First-principles data

HSE06 hybrid DFT run on HgIn2PbCl4 (C2/m), (010) surface, 6.5 Å film finished: valence band maximum below the vacuum level = 5.7 eV
HISS run on BaBePH (P3m1, trigonal), (11-20) surface, t_film = 17.9 Å finished: valence band maximum below the vacuum level = 4.3 eV
r2SCAN meta-GGA run on AuCoF₆, neutral fluorine vacancy (site 2 of 3) in a sheet, 32-atom supercell (remark: doubtful) finished: valence band maximum below the vacuum level = 7.8 eV
HSE03 run on SrZnO₂ (Pnma, orthorhombic), (100) surface, t_film = 8.7 Å finished: valence band maximum below the vacuum level = 5.8 eV